Relaxed structures from a DFT study of these cases:
- tricarbonyl(2,3-dimethylbutadiene)ruthenium adsorbed on amorphous InGaZnO4 with 6.9 OH per nm²
- the reaction Ru(dmbd)(CO)3 → RuC9H10O3* (in which its C bonds to the surface's O; Ru(dmbd)(CO)3 = tricarbonyl(2,3-dimethylbutadiene)ruthenium) on amorphous InGaZnO4 with 6.9 OH per nm²
- the reaction Ru(dmbd)(CO)3 → Ru(dmbd)(CO)2* + CO (Ru(dmbd)(CO)3 = tricarbonyl(2,3-dimethylbutadiene)ruthenium) on amorphous InGaZnO4 with 6.9 OH per nm²
- the reaction O-H* + Ru(dmbd)(CO)3 → O-Ru(CO)3(dmbd·H)* (Ru(dmbd)(CO)3 = tricarbonyl(2,3-dimethylbutadiene)ruthenium) on amorphous InGaZnO4 with 6.9 OH per nm²

They can include metastable forms and reference structures, such as a clean host or a free molecule. Learned potentials proposed many of the starting structures, and made any amorphous part.

A slab (C8Ga12H24In12O57RuZn12), relaxed in r2SCAN+rVV10 with the first 49 atoms held:
126
Lattice="10.829 0 0 0.3179 10.7511 0 0 0 32.5" pbc="T T F"
H 6.159 1.301 6.038
H 9.985 6.903 6
O 6.706 1.677 6.732
H 1.832 8.44 6.737
O 10.09 6.826 6.95
O 8.868 9.608 7.05
H 6.772 5.285 7.134
O 2.513 8.651 7.381
H 3.297 10.146 7.561
Zn 3.717 7.121 7.902
Zn 6.086 3.032 8.03
O 6.423 4.947 7.963
O 2.601 5.678 8.016
In 7.698 0.346 8.124
Zn 0.766 6.134 8.088
Ga 9.493 8.29 8.071
O 3.888 10.652 8.162
O 5.386 7.717 8.442
O 4.489 2.702 9.114
O 0.259 7.92 9.051
O 1.716 3.176 9.243
Zn 1.709 9.127 9.236
Ga 4.83 9.322 9.173
O 7.258 2.042 9.269
In 2.622 1.39 9.402
H 9.552 5.044 9.396
O 10.501 5.272 9.447
O 6.345 10.305 9.376
O 8.415 7.617 9.45
In 3.377 4.463 9.578
In 6.727 6.307 9.645
O 9.246 10.39 9.787
O 0.994 0.127 9.881
O 3.435 8.628 10.243
In 5.629 1.426 10.6
O 8.09 4.944 10.619
O 4.987 5.459 10.582
Ga 10.218 0.599 10.681
O 9.913 2.411 10.734
Zn 8.079 2.971 10.749
In 10.23 7.105 10.838
In 7.68 9.351 10.783
In 0.573 3.853 10.89
O 3.678 0.929 11.12
O 2.184 5.177 11.183
Zn 4.381 7.154 11.381
O 6.286 7.765 11.385
O 6.467 2.804 11.964
Zn 2.419 8.978 11.968
O 0.568 8.497 11.889
O 6.581 0.074 11.967
O 1.541 2.357 12.118
O 10.402 5.536 12.214
Zn 5.677 4.58 12.291
Ga 8.682 4.972 12.438
O 8.773 8.325 12.425
O 9.975 0.342 12.524
Ga 2.895 1.195 12.863
O 3.291 7.317 12.904
Ga 7.128 7.553 13.091
Ga 10.28 9.337 13.083
O 8.912 3.275 13.17
O 7.189 5.721 13.217
In 2.297 5.434 13.283
O 3.028 10.114 13.331
In 10.765 2.174 13.449
In 6.528 1.265 13.583
O 4.255 4.611 13.652
O 4.446 1.659 13.868
Zn 4.079 8.616 14.149
O 5.98 8.502 14.171
O 1.644 1.355 14.473
O 0.987 4.071 14.531
Ga 4.735 3.25 14.754
O 10.808 9.622 14.832
O 1.32 6.596 14.866
O 7.438 0.045 15.032
O 6.599 2.952 14.978
Ga 8.399 3.322 14.974
Zn 1.883 10.31 15.189
H 1.857 7.282 15.317
O 8.359 7.917 15.312
O 9.74 2.106 15.439
O 9.138 4.914 15.441
Ga 7.03 9.198 15.521
Zn 9.221 0.316 15.749
O 2.909 8.703 15.748
Ga 0.205 5.342 15.759
In 1.519 2.584 16.113
Zn 10.251 8.408 16.216
O 3.643 3.156 16.268
Ga 8.431 6.364 16.301
H 3.374 8.791 16.587
O 10.189 6.665 16.92
O 1.419 0.69 17.026
O 6.809 6.001 17.049
H 3.957 3.603 17.062
O 6.173 9.005 17.116
O 0.913 4.276 17.209
H 6.386 6.836 17.305
O 9.907 10.009 17.342
H 0.657 0.46 17.574
H 6.13 9.83 17.611
O 6.566 1.698 17.8
C 6.662 2.834 18.012
H 0.34 4.248 17.991
H 9.243 9.958 18.034
H 3.724 6.041 18.07
H 4.682 7.473 18.491
Ru 6.813 4.542 18.781
H 3.029 4.198 18.91
C 4.19 6.586 18.895
C 8.649 4.378 19.055
H 3.829 2.654 19.299
O 9.752 4.166 19.357
H 3.384 6.933 19.549
C 3.648 3.676 19.642
C 5.162 5.754 19.684
H 6.671 7.288 19.708
C 4.936 4.382 19.947
C 6.438 6.291 20.071
H 5.948 2.6 20.623
H 3.052 3.6 20.556
C 6.057 3.679 20.556
H 6.844 6.07 21.05
H 6.527 4.102 21.44

A slab (C9Ga12H24In12O58RuZn12), relaxed in r2SCAN+rVV10 with the first 49 atoms held:
128
Lattice="10.829 0 0 0.3179 10.7511 0 0 0 32.5" pbc="T T F"
H 6.159 1.301 6.038
H 9.985 6.903 6
O 6.706 1.677 6.732
H 1.832 8.44 6.737
O 10.09 6.826 6.95
O 8.868 9.608 7.05
H 6.772 5.285 7.134
O 2.513 8.651 7.381
H 3.297 10.146 7.561
Zn 3.717 7.121 7.902
Zn 6.086 3.032 8.03
O 6.423 4.947 7.963
O 2.601 5.678 8.016
In 7.698 0.346 8.124
Zn 0.766 6.134 8.088
Ga 9.493 8.29 8.071
O 3.888 10.652 8.162
O 5.386 7.717 8.442
O 4.489 2.702 9.114
O 0.259 7.92 9.051
O 1.716 3.176 9.243
Zn 1.709 9.127 9.236
Ga 4.83 9.322 9.173
O 7.258 2.042 9.269
In 2.622 1.39 9.402
H 9.552 5.044 9.396
O 10.501 5.272 9.447
O 6.345 10.305 9.376
O 8.415 7.617 9.45
In 3.377 4.463 9.578
In 6.727 6.307 9.645
O 9.246 10.39 9.787
O 0.994 0.127 9.881
O 3.435 8.628 10.243
In 5.629 1.426 10.6
O 8.09 4.944 10.619
O 4.987 5.459 10.582
Ga 10.218 0.599 10.681
O 9.913 2.411 10.734
Zn 8.079 2.971 10.749
In 10.23 7.105 10.838
In 7.68 9.351 10.783
In 0.573 3.853 10.89
O 3.678 0.929 11.12
O 2.184 5.177 11.183
Zn 4.381 7.154 11.381
O 6.286 7.765 11.385
O 6.467 2.804 11.964
Zn 2.419 8.978 11.968
O 0.572 8.498 11.883
O 6.587 0.084 11.961
O 1.531 2.362 12.135
O 10.403 5.536 12.215
Zn 5.683 4.585 12.282
Ga 8.68 4.978 12.434
O 8.784 8.321 12.412
O 9.963 0.339 12.518
Ga 2.88 1.199 12.855
O 3.285 7.324 12.898
Ga 7.146 7.552 13.107
Ga 10.283 9.335 13.079
O 8.908 3.294 13.19
O 7.186 5.715 13.213
In 2.292 5.445 13.274
O 3.021 10.124 13.326
In 10.732 2.161 13.45
In 6.498 1.244 13.596
O 4.26 4.632 13.651
O 4.413 1.671 13.894
O 5.979 8.542 14.115
Zn 4.089 8.618 14.138
O 1.586 1.331 14.481
O 0.963 4.083 14.523
Ga 4.745 3.271 14.746
O 10.818 9.623 14.824
O 1.333 6.596 14.86
O 7.385 0.034 15.048
O 6.59 2.933 15.011
Ga 8.389 3.328 14.989
Zn 1.894 10.284 15.165
H 1.858 7.285 15.317
O 8.306 7.854 15.26
O 9.714 2.088 15.446
O 9.113 4.896 15.549
Ga 7.003 9.168 15.529
Zn 9.179 0.314 15.79
Ga 0.188 5.367 15.754
O 2.942 8.721 15.755
In 1.568 2.621 16.065
Zn 10.19 8.428 16.188
O 3.671 3.24 16.292
Ga 8.412 6.379 16.393
H 3.515 8.809 16.529
H 3.722 4.05 16.814
O 10.216 6.693 16.917
O 5.875 8.887 16.931
O 1.47 0.78 17.097
O 0.99 4.323 17.182
O 9.483 9.878 17.274
H 6.44 6.96 17.36
O 6.998 6.171 17.473
H 2.186 0.632 17.723
H 6.15 9.319 17.753
H 7.331 0.663 17.901
H 0.454 4.253 17.978
H 4.871 1.008 18.589
C 7.443 0.548 18.989
C 10.051 1.333 19.038
O 10.406 2.423 18.984
H 8.644 8.709 18.958
O 1.698 9.094 19.239
C 0.631 9.489 19.241
Ru 9.679 10.403 19.222
H 7.373 1.556 19.41
H 7.778 7.369 19.49
C 6.618 10.483 19.534
C 5.014 0.515 19.556
H 5.347 7.552 19.693
C 7.986 8.399 19.803
H 4.452 10.655 19.761
C 6.71 9.19 19.899
H 5.061 1.312 20.305
C 5.574 8.351 20.407
H 4.664 8.913 20.596
H 8.528 8.333 20.75
C 9.578 10.728 21.076
H 5.863 7.857 21.34
O 9.158 0.182 22.198

A slab (C8Ga12H24In12O57RuZn12), relaxed in r2SCAN+rVV10 with the first 49 atoms held:
126
Lattice="10.829 0 0 0.3179 10.7511 0 0 0 32.5" pbc="T T F"
H 6.159 1.301 6.038
H 9.985 6.903 6
O 6.706 1.677 6.732
H 1.831 8.44 6.737
O 10.09 6.826 6.95
O 8.868 9.608 7.05
H 6.772 5.285 7.134
O 2.513 8.651 7.381
H 3.297 10.146 7.561
Zn 3.717 7.121 7.902
Zn 6.086 3.032 8.03
O 6.423 4.947 7.963
O 2.601 5.678 8.016
In 7.698 0.346 8.124
Zn 0.766 6.134 8.088
Ga 9.493 8.29 8.071
O 3.888 10.652 8.162
O 5.386 7.717 8.442
O 4.489 2.702 9.114
O 0.259 7.92 9.051
O 1.716 3.176 9.243
Zn 1.709 9.127 9.236
Ga 4.83 9.322 9.173
O 7.258 2.042 9.269
In 2.622 1.39 9.402
H 9.552 5.044 9.396
O 10.501 5.272 9.447
O 6.345 10.305 9.376
O 8.415 7.617 9.45
In 3.377 4.463 9.578
In 6.727 6.307 9.645
O 9.246 10.389 9.787
O 0.994 0.127 9.881
O 3.435 8.629 10.243
In 5.629 1.426 10.6
O 8.09 4.944 10.619
O 4.987 5.459 10.582
Ga 10.218 0.599 10.681
O 9.913 2.411 10.734
Zn 8.079 2.971 10.749
In 10.23 7.105 10.838
In 7.68 9.351 10.783
In 0.573 3.853 10.89
O 3.678 0.929 11.12
O 2.184 5.177 11.183
Zn 4.381 7.154 11.381
O 6.287 7.765 11.385
O 6.467 2.804 11.964
Zn 2.419 8.977 11.968
O 0.567 8.505 11.878
O 6.586 0.079 11.969
O 1.539 2.358 12.149
O 10.405 5.538 12.214
Zn 5.679 4.579 12.276
Ga 8.683 4.976 12.438
O 8.773 8.321 12.429
O 9.978 0.351 12.525
Ga 2.899 1.205 12.864
O 3.282 7.322 12.898
Ga 7.129 7.541 13.085
Ga 10.277 9.343 13.069
O 8.909 3.294 13.186
O 7.18 5.713 13.204
In 2.288 5.431 13.283
O 3.027 10.123 13.325
In 10.761 2.188 13.484
In 6.518 1.261 13.596
O 4.247 4.612 13.623
O 4.437 1.671 13.882
Zn 4.09 8.6 14.144
O 5.985 8.485 14.154
O 1.637 1.345 14.529
O 0.962 4.057 14.54
Ga 4.744 3.279 14.745
O 10.812 9.63 14.815
O 1.317 6.582 14.853
O 7.388 0.019 15.047
O 6.591 2.945 15.006
Ga 8.389 3.357 14.991
Zn 1.898 10.269 15.126
H 1.859 7.247 15.322
O 9.704 2.099 15.428
O 8.357 7.909 15.391
O 9.093 4.954 15.49
Ga 6.999 9.156 15.544
Zn 9.175 0.31 15.695
O 2.94 8.717 15.75
Ga 0.167 5.341 15.755
In 1.572 2.597 16.142
O 3.625 3.34 16.245
Zn 10.244 8.411 16.185
Ga 8.444 6.385 16.473
H 3.46 8.841 16.553
O 10.265 6.691 16.93
O 1.367 0.656 17.11
H 4.06 3.241 17.099
O 6.023 8.982 17.063
O 0.696 4.166 17.183
O 9.918 10.05 17.313
H 0.481 0.441 17.451
O 7.03 6.106 17.516
H 6.543 6.938 17.606
H 6.014 9.798 17.572
O 5.424 1.12 17.886
H 9.259 10.002 18.011
H 0.922 4.477 18.065
C 4.309 1.056 18.209
H 0.854 8.878 18.435
H 2.421 8.06 18.577
Ru 2.612 0.913 18.986
H 4.415 8.324 19.117
C 1.641 8.583 19.129
C 2.291 2.71 19.368
H 10.777 0.072 19.716
O 2.172 3.784 19.793
H 1.192 7.866 19.823
C 2.136 9.775 19.886
C 4.546 8.893 20.035
H 5.536 9.351 20.009
C 0.937 0.131 20.163
C 3.493 9.935 20.261
C 3.502 0.462 20.864
H 4.542 8.184 20.87
H 4.56 0.658 21.009
H 0.946 0.597 21.141
H 2.89 0.839 21.676

A slab (C8Ga12H24In12O57RuZn12), relaxed in r2SCAN+rVV10 with the first 49 atoms held:
126
Lattice="10.829 0 0 0.3179 10.7511 0 0 0 32.5" pbc="T T F"
H 6.159 1.301 6.038
H 9.985 6.903 6
O 6.706 1.677 6.732
H 1.832 8.44 6.737
O 10.09 6.826 6.95
O 8.868 9.608 7.05
H 6.772 5.285 7.134
O 2.513 8.651 7.381
H 3.297 10.146 7.561
Zn 3.717 7.121 7.902
Zn 6.086 3.032 8.03
O 6.423 4.947 7.963
O 2.601 5.678 8.016
In 7.698 0.346 8.124
Zn 0.766 6.134 8.088
Ga 9.493 8.29 8.071
O 3.888 10.652 8.162
O 5.386 7.717 8.442
O 4.489 2.702 9.114
O 0.259 7.92 9.051
O 1.716 3.176 9.243
Zn 1.709 9.127 9.236
Ga 4.83 9.322 9.173
O 7.258 2.042 9.269
In 2.622 1.39 9.402
H 9.552 5.044 9.396
O 10.501 5.272 9.447
O 6.345 10.305 9.376
O 8.415 7.617 9.45
In 3.377 4.463 9.578
In 6.727 6.307 9.645
O 9.246 10.39 9.787
O 0.994 0.127 9.881
O 3.435 8.628 10.243
In 5.629 1.426 10.6
O 8.09 4.944 10.619
O 4.987 5.459 10.582
Ga 10.218 0.599 10.681
O 9.913 2.411 10.734
Zn 8.079 2.971 10.749
In 10.23 7.105 10.838
In 7.68 9.351 10.783
In 0.573 3.853 10.89
O 3.678 0.929 11.12
O 2.184 5.177 11.183
Zn 4.381 7.154 11.381
O 6.286 7.765 11.385
O 6.467 2.804 11.964
Zn 2.419 8.978 11.968
O 0.567 8.505 11.878
O 6.586 0.079 11.969
O 1.539 2.358 12.148
O 10.405 5.538 12.213
Zn 5.68 4.579 12.277
Ga 8.683 4.976 12.438
O 8.773 8.32 12.431
O 9.978 0.351 12.526
Ga 2.899 1.205 12.864
O 3.283 7.322 12.898
Ga 7.128 7.54 13.083
Ga 10.277 9.343 13.07
O 8.909 3.295 13.185
O 7.181 5.713 13.204
In 2.289 5.43 13.283
O 3.028 10.123 13.325
In 10.762 2.189 13.484
In 6.518 1.26 13.597
O 4.248 4.612 13.622
O 4.437 1.671 13.881
Zn 4.09 8.599 14.144
O 5.986 8.483 14.155
O 1.638 1.345 14.529
O 0.963 4.057 14.539
Ga 4.745 3.279 14.745
O 10.813 9.629 14.816
O 1.319 6.581 14.853
O 6.592 2.946 15.004
Ga 8.39 3.359 14.99
O 7.386 0.019 15.05
Zn 1.9 10.269 15.128
H 1.86 7.247 15.322
O 9.703 2.099 15.427
O 8.358 7.915 15.407
O 9.094 4.956 15.488
Ga 6.994 9.157 15.548
Zn 9.175 0.309 15.695
Ga 0.168 5.341 15.755
O 2.943 8.717 15.75
In 1.574 2.595 16.144
O 3.626 3.341 16.243
Zn 10.245 8.414 16.192
Ga 8.447 6.385 16.476
H 3.469 8.844 16.55
O 10.268 6.69 16.932
O 1.373 0.656 17.11
H 4.057 3.25 17.1
O 5.999 8.983 17.055
O 0.694 4.165 17.182
O 9.928 10.056 17.315
H 0.487 0.437 17.449
O 7.031 6.097 17.516
H 6.538 6.925 17.605
H 5.998 9.793 17.574
O 5.431 1.125 17.899
H 9.275 10.012 18.019
H 0.918 4.477 18.064
C 4.314 1.065 18.217
H 0.871 8.874 18.445
H 2.448 8.074 18.59
Ru 2.613 0.926 18.988
H 4.436 8.348 19.143
C 1.662 8.59 19.14
C 2.286 2.724 19.363
H 10.781 0.075 19.709
O 2.168 3.796 19.795
H 1.221 7.871 19.837
C 2.145 9.79 19.893
H 5.547 9.391 20.031
C 4.561 8.925 20.058
C 0.938 0.142 20.161
C 3.499 9.96 20.274
C 3.497 0.492 20.872
H 4.562 8.222 20.897
H 4.552 0.697 21.022
H 0.939 0.61 21.138
H 2.877 0.869 21.679

A slab (C9Ga12H24In12O58RuZn12), relaxed in r2SCAN+rVV10 with the first 49 atoms held:
128
Lattice="10.829 0 0 0.3179 10.7511 0 0 0 32.5" pbc="T T F"
H 6.159 1.301 6.038
H 9.985 6.903 6
O 6.706 1.677 6.732
H 1.831 8.44 6.737
O 10.09 6.826 6.95
O 8.868 9.608 7.05
H 6.772 5.285 7.134
O 2.513 8.651 7.381
H 3.297 10.146 7.561
Zn 3.717 7.121 7.902
Zn 6.086 3.032 8.03
O 6.423 4.947 7.963
O 2.601 5.678 8.016
In 7.698 0.346 8.124
Zn 0.766 6.134 8.088
Ga 9.493 8.29 8.071
O 3.888 10.652 8.162
O 5.386 7.717 8.442
O 4.489 2.702 9.114
O 0.259 7.92 9.051
O 1.716 3.176 9.243
Zn 1.709 9.127 9.236
Ga 4.83 9.322 9.173
O 7.258 2.042 9.269
In 2.622 1.39 9.402
H 9.552 5.044 9.396
O 10.501 5.272 9.447
O 6.345 10.305 9.376
O 8.415 7.617 9.45
In 3.377 4.463 9.578
In 6.727 6.307 9.645
O 9.246 10.389 9.787
O 0.994 0.127 9.881
O 3.435 8.629 10.243
In 5.629 1.426 10.6
O 8.09 4.944 10.619
O 4.987 5.459 10.582
Ga 10.218 0.599 10.681
O 9.913 2.411 10.734
Zn 8.079 2.971 10.749
In 10.23 7.105 10.838
In 7.68 9.351 10.783
In 0.573 3.853 10.89
O 3.678 0.929 11.12
O 2.184 5.177 11.183
Zn 4.381 7.154 11.381
O 6.287 7.765 11.385
O 6.467 2.804 11.964
Zn 2.419 8.977 11.968
O 0.566 8.502 11.883
O 6.588 0.075 11.974
O 1.532 2.352 12.12
O 10.401 5.541 12.215
Zn 5.679 4.578 12.279
Ga 8.679 4.978 12.436
O 8.77 8.329 12.431
O 9.968 0.347 12.523
Ga 2.888 1.196 12.861
O 3.289 7.319 12.901
Ga 7.126 7.552 13.091
Ga 10.282 9.342 13.079
O 8.914 3.296 13.184
O 7.185 5.721 13.218
In 2.293 5.436 13.277
O 3.021 10.116 13.332
In 10.762 2.177 13.467
In 6.518 1.25 13.598
O 4.251 4.611 13.625
O 4.442 1.658 13.862
O 5.974 8.5 14.168
Zn 4.071 8.614 14.151
O 1.645 1.36 14.479
O 0.986 4.065 14.527
Ga 4.731 3.26 14.735
O 1.283 6.608 14.822
O 10.797 9.64 14.829
O 6.588 2.936 14.993
Ga 8.389 3.326 14.983
O 7.366 0.046 15.121
Zn 1.884 10.319 15.197
H 1.834 7.277 15.282
O 8.35 7.903 15.332
O 9.706 2.085 15.424
O 9.11 4.912 15.507
Ga 7.003 9.162 15.547
Ga 0.201 5.338 15.743
O 2.883 8.692 15.735
Zn 9.19 0.306 15.76
In 1.596 2.599 16.118
O 3.658 3.248 16.246
Zn 10.287 8.412 16.207
Ga 8.464 6.388 16.374
H 3.338 8.737 16.583
O 10.241 6.679 16.921
O 1.487 0.703 17.035
H 4.132 3.325 17.099
O 6.101 8.824 17.101
H 6.049 1.226 17.205
O 0.897 4.268 17.17
O 9.924 10.002 17.344
H 7.346 3.588 17.431
O 6.978 6.177 17.411
H 6.516 7.042 17.447
H 0.735 0.486 17.601
H 6.079 9.546 17.735
H 0.464 4.332 18.029
H 9.307 9.934 18.077
H 4.571 1.011 18.168
C 5.603 1.369 18.198
C 7.103 3.406 18.493
C 5.732 2.808 18.612
H 4.701 5.678 18.612
H 6.166 0.737 18.897
H 7.856 2.693 18.853
H 3.103 2.14 19.026
H 2.62 3.851 18.978
C 4.745 3.584 19.098
C 3.34 3.141 19.395
C 5.065 5.016 19.414
C 9.121 5.185 19.422
Ru 7.195 5.336 19.432
O 10.217 4.87 19.585
C 6.989 7.133 20.159
H 4.55 5.333 20.327
H 3.177 3.142 20.477
O 6.832 8.181 20.59
C 7.107 4.476 21.06
O 7.012 3.915 22.055

A slab (C9Ga12H24In12O58RuZn12), relaxed in r2SCAN+rVV10 with the first 49 atoms held:
128
Lattice="10.829 0 0 0.3179 10.7511 0 0 0 32.5" pbc="T T F"
H 6.159 1.301 6.038
H 9.985 6.903 6
O 6.706 1.677 6.732
H 1.832 8.44 6.737
O 10.09 6.826 6.95
O 8.868 9.608 7.05
H 6.772 5.285 7.134
O 2.513 8.651 7.381
H 3.297 10.146 7.561
Zn 3.717 7.121 7.902
Zn 6.086 3.032 8.03
O 6.423 4.947 7.963
O 2.601 5.678 8.016
In 7.698 0.346 8.124
Zn 0.766 6.134 8.088
Ga 9.493 8.29 8.071
O 3.888 10.652 8.162
O 5.386 7.717 8.442
O 4.489 2.702 9.114
O 0.259 7.92 9.051
O 1.716 3.176 9.243
Zn 1.709 9.127 9.236
Ga 4.83 9.322 9.173
O 7.258 2.042 9.269
In 2.622 1.39 9.402
H 9.552 5.044 9.396
O 10.501 5.272 9.447
O 6.345 10.305 9.376
O 8.415 7.617 9.45
In 3.377 4.463 9.578
In 6.727 6.307 9.645
O 9.246 10.39 9.787
O 0.994 0.127 9.881
O 3.435 8.628 10.243
In 5.629 1.426 10.6
O 8.09 4.944 10.619
O 4.987 5.459 10.582
Ga 10.218 0.599 10.681
O 9.913 2.411 10.734
Zn 8.079 2.971 10.749
In 10.23 7.105 10.838
In 7.68 9.351 10.783
In 0.573 3.853 10.89
O 3.678 0.929 11.12
O 2.184 5.177 11.183
Zn 4.381 7.154 11.381
O 6.286 7.765 11.385
O 6.467 2.804 11.964
Zn 2.419 8.978 11.968
O 0.553 8.523 11.875
O 6.576 0.071 11.978
O 1.537 2.336 12.112
O 10.406 5.547 12.206
Zn 5.677 4.568 12.287
Ga 8.684 4.995 12.421
O 9.949 0.347 12.521
O 8.75 8.314 12.478
Ga 2.899 1.186 12.878
O 3.29 7.313 12.897
Ga 7.086 7.534 13.065
Ga 10.267 9.345 13.087
O 8.935 3.342 13.204
O 7.194 5.715 13.222
In 2.316 5.422 13.264
O 3.074 10.096 13.327
In 10.756 2.166 13.452
In 6.51 1.24 13.617
O 4.275 4.627 13.654
O 4.435 1.697 13.914
O 5.999 8.426 14.213
Zn 4.082 8.581 14.182
O 1.609 1.29 14.461
O 0.993 4.009 14.467
O 1.196 6.567 14.74
Ga 4.782 3.302 14.793
O 10.741 9.596 14.847
O 6.631 2.922 14.997
Ga 8.412 3.397 14.996
O 7.724 10.727 15.062
H 1.719 7.23 15.245
Zn 1.858 10.246 15.209
O 9.704 2.122 15.418
O 9.108 5.021 15.587
Ga 0.187 5.255 15.647
Ga 6.907 9.187 15.634
O 2.831 8.603 15.708
Zn 9.181 0.348 15.766
O 8.231 7.892 15.857
In 1.613 2.527 16.092
O 3.662 3.259 16.298
Zn 10.075 8.469 16.267
H 3.315 8.677 16.541
Ga 8.039 6.207 16.564
O 6.394 5.507 16.717
H 3.735 4.036 16.871
O 5.662 9.254 16.946
O 1.534 0.635 16.994
O 10.715 6.792 16.993
O 0.716 4.116 17.086
H 5.784 6.1 17.17
H 5.584 10.113 17.368
O 9.906 10.078 17.376
H 0.907 0.41 17.692
H 0.736 4.407 18.019
O 3.265 5.828 18.122
H 9.301 10.065 18.121
C 10.243 6.479 18.222
O 8.989 6.237 18.255
C 2.285 6.035 18.714
H 10.111 3.831 19.621
Ru 0.758 6.342 19.754
C 0.951 8.23 19.787
O 1.075 9.376 19.785
C 10.815 4.342 20.274
H 8.24 5.089 20.386
H 0.78 3.699 20.642
C 10.22 5.317 21.163
C 8.732 5.45 21.287
H 8.408 6.476 21.458
H 2.068 4.844 21.653
C 1.696 5.858 21.721
C 0.302 6.103 21.923
H 8.378 4.844 22.128
H 2.388 6.558 22.177
H 9.776 7.703 22.488
C 10.671 7.195 22.844
H 0.63 7.936 22.977
H 10.447 6.774 23.829
